Computed values

AgCuGeHgS3Te (space group #1); hybrid DFT (HSE06); enthalpy of mixing ΔH_mix from the Cm end members Ag2HgGeS3Te and Cu2HgGeS3Te: 2.003 meV atom⁻¹